First-principles data

Ti2PSn (P63/mmc) by PBEsol → average DOS within approximately ±0.2 eV of the Fermi level 0.788 states/eV per atom
TiTaGeSi3 (C222) by PBE → average DOS within approximately ±0.4 eV of the Fermi level 0.287 states/eV per atom